First-principles data

At the r2SCAN meta-GGA level, NiPt₄Sb₄ in P6₃/mmc, no. 194 shows a density of 12.67 g/cm³, an energy above competing phases of 116 meV/atom, a cohesive energy of 4.46 eV/atom and a states at Fermi level of 0.53 per eV per atom.

At the r2SCAN meta-GGA level, KNa3GeNb2TeO12 in C2/m shows a density of 4.24 g/cm³, an energy above competing phases of 98 meV/atom and a cohesive energy of 4.98 eV/atom.

According to r2SCAN+rVV10, CaC2-type barium peroxide has a density of 5.73 g/cm³, an energy above competing phases of -208 meV/atom and a cohesive energy of 4.78 eV/atom. Measurements on BaO2 (I4/mmm) find a density of 5.43 g/cm³ (tetragonal).

According to r2SCAN meta-GGA, bismuth metasilicate in Cmc2₁, no. 36 has a density of 7.82 g/cm³, an energy above competing phases of 11 meV/atom and a cohesive energy of 4.91 eV/atom.

At the r2SCAN meta-GGA level, SrTa2O4 in Pmmn shows a density of 9.14 g/cm³, an energy above competing phases of 79 meV/atom and a cohesive energy of 7.02 eV/atom.

According to GGA-PBEsol, Ta3AuSnC2 in P2/m has a density of 14.34 g/cm³, an energy above competing phases of 72 meV/atom and a states at Fermi level of 0.47 per eV per atom.

At the r2SCAN meta-GGA level, Lu₃AlO₆ in R3̄, no. 148 shows a density of 8.71 g/cm³, an energy above competing phases of 33 meV/atom and a cohesive energy of 7.07 eV/atom.

At the r2SCAN meta-GGA level, Ba2OsO6 in P-3m1 shows a density of 7.24 g/cm³, an energy above competing phases of -81 meV/atom and a cohesive energy of 5.37 eV/atom.

At the r2SCAN+rVV10 level, TiNb₂S₆ in P3̄m1, no. 164 shows a density of 4.05 g/cm³, an energy above competing phases of 3 meV/atom, a cohesive energy of 5.42 eV/atom and a states at Fermi level of 0.11 per eV per atom.

According to r2SCAN meta-GGA, Au₃Ti₈N₆ in P6₃/mmc, no. 194 has a density of 8.78 g/cm³, an energy above competing phases of 28 meV/atom, a cohesive energy of 5.99 eV/atom and a states at Fermi level of 0.44 per eV per atom.

At the r2SCAN meta-GGA level, Sc₂Zr₃N₆ in C2/m, no. 12 shows a density of 5.26 g/cm³, an energy above competing phases of 76 meV/atom and a cohesive energy of 6.77 eV/atom.

According to r2SCAN meta-GGA, Tl₂InTi₁₅O₁₂Te₆ in P4/mmm, no. 123 has a density of 5.89 g/cm³, an energy above competing phases of 68 meV/atom, a cohesive energy of 5.49 eV/atom and a states at Fermi level of 0.49 per eV per atom.